First-principles data

crystal & symmetry & case & functional & result \\
\hline
ordered Hg$_{0.5}$Zn$_{0.5}$Cl$_2$ & - & 2D sheet & HSE06@PBE & electron affinity 4.61 eV \\
TaTi$_4$C$_5$ & R$\bar{3}$m & +3% axial strain in the [0001] direction & r2SCAN & mean transverse strain -0.544 % \\